{"formula": "amorphous oxide with a metal composition of In:Ga:Zn = 1:3:6", "case": "Zn atom (with a share of the trapped electrons; neighbours O at 1.94, 2.02 and 2.49 Å; nearest metal Zn at 2.49 Å; 4.71 Å from the defect) at an O vacancy holding one H (charge -1; as H on metal; the missing O was bonded to 1 In and 2 Zn; nearest metals Zn at 1.8 Å, In at 2.1 Å, Zn at 2.8 Å, Zn at 2.8 Å and Zn at 3.0 Å)", "xc": "LAK on r²SCAN geometries", "remark": "such values missed their lab check; a learned potential made the glass; it may ionize in a larger cell; metals trap two of the electrons, and in HSE06 such forms are almost never as stable as charge +1", "⁶⁷Zn C_Q [MHz]": 35.6, "asymmetry η_Q of the quadrupole coupling tensor": 0.49}